Formula  Symmetry  Theory  Minimum germanium–oxygen bond distance d_min [Å]  Minimum strontium–oxygen bond distance d_min [Å]  Minimum barium–oxygen bond distance d_min [Å]
monoclinic Ba₂SrGe₁₂O₂₇  C2, #5  r²SCAN  1.74  2.65  2.71